According to ensemble Monte Carlo (on r2SCAN's valleys corrected by HSE06), GaCd2AsS2 (#156) has a mean velocity of electrons over their first 50 nm at 100 kV/cm of 4.20 10⁷ cm/s and a drift velocity of electrons at 100 kV/cm of 1.06 10⁷ cm/s.
At the ensemble Monte Carlo (on r2SCAN's valleys corrected by HSE06) level, GaHg2AgS4 (#121) (bands: hse06, direction: fastest, kelvin: 300, field: 100, length: 50) shows a mean velocity of electrons over their first 50 nm at 100 kV/cm of 3.21 10⁷ cm/s and an electron mobility along the field by Monte Carlo of 670 cm²/(V s).
At the ensemble Monte Carlo (on r2SCAN's valleys corrected by HSE06) level, ordered ZnSe0.25S0.75 (#186) (bands: hse06, direction: fastest, kelvin: 300, field: 100, length: 50) shows a mean velocity of electrons over their first 50 nm at 100 kV/cm of 2.50 10⁷ cm/s and an electron mobility along the field by Monte Carlo of 590 cm²/(V s).